Computed values

cubic ZnS:I (F-43m) with I_S on 3.12% of S sites, 8.0×10²⁰ cm⁻³, periodically repeated neutral dopants, lattice constants fixed at the undoped r2SCAN values, no SOC; TASK on r2SCAN geometries (remark: the same calculation in HSE06 missed its lab check; the sampled k-points may miss some valleys); optical bandgap increase of the undoped host with as many excess electrons in a homogeneous neutralizing background: 0.941 eV; optical effective mass of the undoped host with the same number of electrons added in a jellium background: 0.483 m_e; unscreened plasma frequency of the undoped host with the same number of electrons in a jellium background: 1.51 eV
MgZnO2 (space group 26, Pmc2₁) with an In concentration of 6.6×10²⁰ cm⁻³ on Mg sites (3.12% of them), atomically ordered alloy, neutral dopants on a regular lattice, r2SCAN cell of the dopant-free crystal, SOC off; LAK on r2SCAN geometries (remark: the same calculation in HSE06 missed its lab check); Burstein–Moss shift of the undoped host at the same electron concentration in the rigid-band approximation: 0.746 eV; rigid-band conductivity effective mass of the pure host at the same free-electron density: 0.441 m_e; unscreened plasma energy of the undoped host in the rigid-band approximation at the same electron concentration: 1.44 eV